Simulation summary

- Ag2In2Se3S (space group C2), interstitial Al: r2SCAN+rVV10, against HSE06's band edges deepest defect transition level, from the nearer of the VBM and CBM 0.32 eV
- Cu2MgSiSe4 (space group Pmn21), interstitial H: r2SCAN+rVV10, against HSE06's band edges deepest defect transition level, from the nearer of the VBM and CBM 0.79 eV, position of the defect's donor level below E$_{CBM}$ 1.35 eV, acceptor ionisation energy (E$_{A}$ − E$_{V}$) 0.79 eV, formation energy of interstitial H⁺ with the Fermi level at the valence band maximum 1.11 eV
- AlS (space group R3m), interstitial H: r2SCAN+rVV10, against HSE06's band edges deepest defect transition level, from the nearer of the VBM and CBM 0.63 eV, position of the defect's donor level below E$_{CBM}$ 0.63 eV, acceptor ionisation energy (E$_{A}$ − E$_{V}$) 1.58 eV, formation energy of interstitial H⁺ with the Fermi level at the valence band maximum -0.40 eV
- CuGaTeSe (space group I212121), Sb on Te's site: r2SCAN+rVV10, against HSE06's band edges deepest defect transition level, from the nearer of the VBM and CBM 0.20 eV, E$_{A}$ − E$_{V}$ of the dopant 0.20 eV